Calculated properties

Compound; Case; Method; Remark; Enthalpy at 298 K with respect to the infinitely separated reactants [kJ mol⁻¹]
product complex of the gas-phase protolysis Cu(iPr-amd) + HCOOH → Cu(HCOO) + HiPr-amd; "singlet; HiPr-amd: N,N'-diisopropylacetamidine, iPr-amd: N,N'-diisopropylacetamidinate"; r²SCAN-D4//ωB97X-D3(BJ); not checked against measurements; -257.7
the product complex of the gas-phase protolysis Rh(MeCp)(chd) + HCl → Rh(chd)Cl + MeCpH; "singlet; MeCpH: 1-methylcyclopentadiene, chd: 1,3-cyclohexadiene"; PBE0-D3(BJ)//ωB97X-D3(BJ); not checked against measurements; -15.3